DFT results

K$_{4}$NiPdTe$_{4}$ (space group C2/m, no. 12); DFT-r2SCAN; hole mass (harmonic mean over directions): 2.247 m_e; shear modulus (Hill average): 10.54 GPa; Young's modulus (Hill average): 27.78 GPa; energy of mixing from K2PdTe2 and K2NiTe2 in the Immm structure: -0.944 meV/atom; Poisson's ratio (Hill average): 0.318; longitudinal speed of sound in a polycrystal: 3.028 km/s